First-principles data

Task: estimate the r²SCAN+rVV10 result for pseudomorphic Ru on bare c-TaN(100) (3-monolayer film) (remark: includes a change of the substrate itself; a form with a torn or sheared substrate is lower; a soft, vacancy-free slab, unlike the real crystal; the slab's layers can slide, which moves energies by 0.2 eV).
Answer: work function 4.20 eV, shortest distance from the first layer to substrate N 2.10 Å, Bader charge per atom of the first layer -0.26 e, magnitude of the top layer's Hirshfeld spin moment per atom 0.92 μB and top layer's d-band centre relative to the Fermi level -1.52 eV